Calculated properties

## BiLuO3 (P3m1)
MACE-MPA-0 (machine-learned potential) results
elastic stiffness c44: 53.64 GPa
isotropic Poisson ratio (VRH): 0.430
speed of sound (longitudinal, polycrystalline): 4.117 km s⁻¹
shear sound speed (polycrystalline): 1.444 km s⁻¹
θ_D^el: 202.1 K

## Ti4HfCN4 (R3m)
PET-OMAD-S (machine-learned potential) results
elastic stiffness c44: 194.3 GPa
isotropic Poisson ratio (VRH): 0.231
speed of sound (longitudinal, polycrystalline): 7.991 km s⁻¹
shear sound speed (polycrystalline): 4.725 km s⁻¹
θ_D^el: 727.0 K

## GeSSe (P2/m)
SCAN results
remark: doubtful
mean density of states in a window of roughly ±0.2 eV centred on E_F: 0.065 states/eV per atom

## layered LiNiO2, under biaxial strain of +2.4% in the (0001) plane
PBEsol results
magnetic moment: 0.25 μB/atom

## AgCuSn (I4/mmm), ε_[110] = +2.4%, uniaxial
PBEsol results
mean density of states in a window of roughly ±0.2 eV centred on E_F: 0.332 states/eV per atom

## Cd2SeS (P-4m2), under biaxial strain of -0.75% in the (001) plane
Stillinger-Weber (force field) results
E(ε) − E(0): 0.980 meV/atom
average in-plane stress (σ_xx + σ_yy)/2 (tensile > 0): -0.807 GPa

## RhGe (Pnma)
PBE results
mean density of states in a window of roughly ±0.2 eV centred on E_F: 0.483 states/eV per atom

## Cs3Tl2Cl5 (P4/mmm)
LDA results
remark: doubtful
directional harmonic mean hole mass ⟨1/m_h*⟩⁻¹: 1.978 m₀